{"compound": "W5Al", "space_group": "#123", "method": "r²SCAN", "mass density [g/cm3]": 16.70, "mean NN distance [angstrom]": 2.720, "length of lattice vector a [angstrom]": 3.206, "lattice parameter c [angstrom]": 9.155, "average W-site bond length (first coordination sphere) [angstrom]": 2.852}
{"compound": "YNbS4", "space_group": "#88", "method": "r²SCAN", "mass density [g/cm3]": 3.740, "mean NN distance [angstrom]": 2.387, "length of lattice vector a [angstrom]": 6.291, "lattice parameter c [angstrom]": 13.91, "average S-site bond length (first coordination sphere) [angstrom]": 2.298}
{"compound": "In4N3P", "space_group": "#121", "method": "r²SCAN", "mass density [g/cm3]": 6.213, "mean NN distance [angstrom]": 2.221, "length of lattice vector a [angstrom]": 5.253, "lattice parameter c [angstrom]": 10.31, "mean bond length between the In site and its 4 nearest neighbours [angstrom]": 2.268}
{"compound": "GaAlWO6", "space_group": "#163", "method": "r²SCAN", "mass density [g/cm3]": 7.024, "mean NN distance [angstrom]": 1.913, "length of lattice vector a [angstrom]": 4.876, "lattice parameter c [angstrom]": 8.647, "mean bond length between the Ga site and its 6 nearest neighbours [angstrom]": 2.017}
{"compound": "TaAu5", "space_group": "#12", "method": "r²SCAN", "mass density [g/cm3]": 18.30, "mean NN distance [angstrom]": 2.818, "length of lattice vector a [angstrom]": 9.216, "cell length b [angstrom]": 3.639, "lattice parameter c [angstrom]": 6.673, "lattice parameter β (conventional cell) [degrees]": 109.1}
{"compound": "Ba2TaVN6", "space_group": "#38", "method": "r²SCAN", "mass density [g/cm3]": 5.873, "mean NN distance [angstrom]": 1.844, "length of lattice vector a [angstrom]": 5.895, "cell length b [angstrom]": 4.308, "lattice parameter c [angstrom]": 13.15, "mean interatomic distance between vanadium and its 4 nearest neighbouring atoms [angstrom]": 1.820}
{"compound": "Mg2ScWS3O3", "space_group": "#1", "method": "r²SCAN", "mass density [g/cm3]": 4.434, "mean NN distance [angstrom]": 2.081, "length of lattice vector a [angstrom]": 5.676, "cell length b [angstrom]": 5.763, "lattice parameter c [angstrom]": 6.122, "mean interatomic distance between oxygen and its 4 nearest neighbouring atoms [angstrom]": 2.217}
{"compound": "Zr3Pd4Bi3As", "space_group": "#23", "method": "r²SCAN", "mass density [g/cm3]": 9.087, "mean NN distance [angstrom]": 2.690, "length of lattice vector a [angstrom]": 6.375, "cell length b [angstrom]": 6.520, "lattice parameter c [angstrom]": 12.32, "mean interatomic distance between arsenic and its 4 nearest neighbouring atoms [angstrom]": 2.685}
{"compound": "Cu", "system": "-1% uniaxial strain along [110]", "lab value": "unstrained Cu (fcc, Fm-3m): density 8.9 g/cm³", "method": "r²SCAN", "mass density [g/cm3]": 9.248, "mean NN distance [angstrom]": 2.504, "shortest bond length from Cu to its first coordination sphere [angstrom]": 2.504, "longest Cu–neighbour distance in the first coordination sphere [angstrom]": 2.533, "average strain perpendicular to the loading direction [%]": 0.347}
{"compound": "SrLaPt2Zn2", "space_group": "P-3m1", "method": "r²SCAN", "mass density [g/cm3]": 8.971, "mean NN distance [angstrom]": 2.778, "length of lattice vector a [angstrom]": 4.416, "lattice parameter c [angstrom]": 8.192, "mean bond length between the La site and its 12 nearest neighbours [angstrom]": 3.196}
{"compound": "ZnSe2C2O6F6", "space_group": "R-3", "method": "r2SCAN+D3(BJ)", "mass density [g/cm3]": 3.209, "mean NN distance [angstrom]": 1.513, "length of lattice vector a [angstrom]": 5.074, "lattice parameter c [angstrom]": 31.84, "mean interatomic distance between selenium and its 3 nearest neighbouring atoms [angstrom]": 1.631}
{"compound": "Li4BaP2", "space_group": "#166", "method": "PBEsol", "mass density [g/cm3]": 2.893, "mean NN distance [angstrom]": 2.628, "length of lattice vector a [angstrom]": 4.318, "lattice parameter c [angstrom]": 24.21, "mean bond length between the P site and its 7 nearest neighbours [angstrom]": 2.612}
{"compound": "CoSn4", "space_group": "#68", "method": "PBEsol", "mass density [g/cm3]": 8.201, "mean NN distance [angstrom]": 2.655, "length of lattice vector a [angstrom]": 6.182, "cell length b [angstrom]": 11.45, "lattice parameter c [angstrom]": 6.110, "mean bond length between the Co site and its 8 nearest neighbours [angstrom]": 2.662}
{"compound": "LaAu2Zn2B", "space_group": "#123", "method": "r²SCAN", "mass density [g/cm3]": 10.28, "mean NN distance [angstrom]": 2.392, "length of lattice vector a [angstrom]": 4.406, "lattice parameter c [angstrom]": 5.613, "mean bond length between the Au site and its 2 nearest neighbours [angstrom]": 2.203}
{"compound": "BaAgI5Br", "space_group": "P1", "method": "PBEsol", "mass density [g/cm3]": 4.627, "mean NN distance [angstrom]": 2.820, "length of lattice vector a [angstrom]": 5.046, "cell length b [angstrom]": 8.256, "lattice parameter c [angstrom]": 8.322, "mean bond length between the Ba site and its 8 nearest neighbours [angstrom]": 3.473}
{"compound": "La2Ag3NiAl2", "space_group": "#156", "method": "r²SCAN", "mass density [g/cm3]": 6.769, "mean NN distance [angstrom]": 2.722, "length of lattice vector a [angstrom]": 4.509, "lattice parameter c [angstrom]": 9.948, "mean bond length between the Ag site and its 10 nearest neighbours [angstrom]": 2.953}
{"compound": "PtZnSi4N4", "space_group": "#132", "method": "HSE06", "mass density [g/cm3]": 2.414, "mean NN distance [angstrom]": 1.659, "length of lattice vector a [angstrom]": 6.346, "lattice parameter c [angstrom]": 14.65, "average Si-site bond length (first coordination sphere) [angstrom]": 1.540}
{"compound": "Cs4Cu3AgPo4", "space_group": "#121", "method": "r²SCAN", "mass density [g/cm3]": 6.462, "mean NN distance [angstrom]": 3.134, "length of lattice vector a [angstrom]": 7.091, "lattice parameter c [angstrom]": 17.03, "mean interatomic distance between silver and its 4 nearest neighbouring atoms [angstrom]": 2.977, "mean interatomic distance between copper and its 4 nearest neighbouring atoms [angstrom]": 2.851}
{"compound": "LaAg2InO4", "space_group": "#164", "method": "HSE06", "mass density [g/cm3]": 6.423, "mean NN distance [angstrom]": 2.125, "length of lattice vector a [angstrom]": 3.571, "lattice parameter c [angstrom]": 12.49, "mean bond length between the Ag site and its 2 nearest neighbours [angstrom]": 2.063}
{"compound": "Pd3TeSe5", "space_group": "#156", "method": "r2SCAN+D3(BJ)", "mass density [g/cm3]": 7.607, "mean NN distance [angstrom]": 2.550, "length of lattice vector a [angstrom]": 3.807, "lattice parameter c [angstrom]": 14.64, "mean bond length between the Pd site and its 6 nearest neighbours [angstrom]": 2.555}
{"compound": "Au2AgCu", "space_group": "#65", "method": "PBEsol", "mass density [g/cm3]": 15.04, "mean NN distance [angstrom]": 2.795, "length of lattice vector a [angstrom]": 5.591, "cell length b [angstrom]": 7.837, "lattice parameter c [angstrom]": 2.849, "mean bond length between the Cu site and its 12 nearest neighbours [angstrom]": 2.805}
{"compound": "Ba2YO4", "space_group": "I4/mmm", "method": "r²SCAN", "mass density [g/cm3]": 5.502, "mean NN distance [angstrom]": 2.306, "length of lattice vector a [angstrom]": 4.386, "lattice parameter c [angstrom]": 13.42, "mean bond length between the Y site and its 6 nearest neighbours [angstrom]": 2.217}
{"compound": "Cu2VTe4", "space_group": "#111", "method": "r2SCAN+D3(BJ)", "mass density [g/cm3]": 5.952, "mean NN distance [angstrom]": 2.519, "length of lattice vector a [angstrom]": 5.722, "lattice parameter c [angstrom]": 5.866, "mean interatomic distance between tellurium and its 3 nearest neighbouring atoms [angstrom]": 2.536}
{"compound": "KNa2SbS2Se2", "space_group": "#42", "method": "r²SCAN", "mass density [g/cm3]": 3.267, "mean NN distance [angstrom]": 2.611, "length of lattice vector a [angstrom]": 9.709, "cell length b [angstrom]": 10.92, "lattice parameter c [angstrom]": 8.222, "mean interatomic distance between sodium and its 6 nearest neighbouring atoms [angstrom]": 3.092}